Calculated properties

[r²SCAN, averaged at 300 K] yttrium silver sulfide (YAgS₂) [R-3m]: mean hole mass = 0.68 mₑ
[DFT-HSE06] CsCu₂O₂H [Cm]: theoretical least direct gap = 2.59 eV
[an optimally tuned hybrid (PBE-based)] cadmium tellurite [Pnma]: tuned share of exact exchange at short range = 21.5 %, spread of the Wannier function that it's tuned on = 1.42 Å²
[DFT-r2SCAN] Sc-Pt-Ga compound ScPtGa₅ [P4/mmm]: density = 8.09 g/cm³, cohesive energy = 3.97 eV/atom, states at Fermi level = 0.33 per eV per atom
[DFT-r2SCAN] Ca2OsSiI [R3m], wavelength: 633, thickness: 10: yellowness b* = -1, chroma C* = 5, share of sunlight that a flat surface absorbs = 58 %, transmittance of daylight through a film 10 nm thick = 45 %, width of the hyperbolic range of photon energy = 0.84 eV, contrast of the reflectance between polarisations at 633 nm = 16 points
[vdW-DF-cx] BaKSeCl [R3m]: energy of formation = -2.04 eV per atom
[r²SCAN+rVV10] cesium gallium telluride (CsGaTe₂) [C2/c]: static permittivity = 8.8
[an independent-particle absorption spectrum (PBEsol, shifted to HSE06's gap)] barium strontium uranium oxide (Ba₂SrUO₆) [R-3], gap: HSE06, wavelength: 589, thickness: 500: theoretical height of the onset of absorption above the band gap = 0.55 eV, spread of the onset of absorption between polarisations = 0.17 eV, absorption coefficient at 589 nm = 0.00 per μm, limiting solar efficiency of a film 500 nm thick = 0.0 %, Abbe number = 34.5
[DFT-PBEsol] sodium titanium fluoride (NaTiF₅) [Immm]: density = 2.63 g/cm³
[DFT-r2SCAN] sodium lanthanum titanium oxide (NaLa₅Ti₅O₁₈) [R3]: theoretical band gap = 3.13 eV
[DFT-HSE06] PbTiB₂O₆ [R-3]: theoretical least direct gap = 4.06 eV
[Boltzmann equation in PET-MAD, on a structure that the potential relaxed and DFT didn't] Al₂SrSiO₆ [Cmcm], temperature: 300: share of the lattice thermal conductivity that is tunnelling between modes at 300 K by the Boltzmann equation in a learned potential = 4 %, share of the heat-carrying phonons' scattering that is by four-phonon collisions at 300 K by the Boltzmann equation in a learned potential = 3 %, free path beyond which half of the heat is carried at 300 K by the Boltzmann equation in a learned potential = 21.3 nm
[DFT-HSE06] gallium monoselenide [P-3m1]: theoretical band gap = 1.67 eV [observed: GaSe (phase not stated): band gap = 2.0 eV]
[DFT-PBE] strontium actinium tin oxide (SrAcSn₂O₆) [Imm2]: net moment = 0.00 μB per atom
[DFT-HSE06] cesium protactinium fluoride (CsPaF₆) [R-3]: theoretical least direct gap = 6.68 eV
[r²SCAN+rVV10] potassium ruthenium arsenide (KRuAs) [P4/nmm]: energy of formation = -0.44 eV per atom
[DFT-r2SCAN] Li5Ca4MgAs5 [R3m]: electronic permittivity = 7.82
[PBE, from the optical spectrum] yttrium antimonide (YSb₇) [Pm-3m], wavelength: 532, thickness: 10: plasma energy of the free electrons = 6.34 eV
[DFT-r2SCAN] GeB₄O₇ [Pmn2₁]: energy of formation = -2.31 eV per atom
[DFT-r2SCAN] BeSbAs [Pna2₁] (remark: without LO-TO splitting): top optical phonon = 508 cm⁻¹
[DFT-HSE06] barium tin nitride (BaSnN₂) [P6₃/mmc]: theoretical least direct gap = 1.80 eV
[DFT-HSE06] lithium metatitanate [Imm2]: electronic permittivity = 4.23, lowest optical vibration at Γ = 157 cm⁻¹, highest vibration at Γ, with the longitudinal shift = 879 cm⁻¹
[DFT-r2SCAN] LaGaSe2 [R-3m]: static permittivity = 34.7
[HSE06+D3] Cd₂SBr₂ [I-4m2]: net moment = 0.00 μB per atom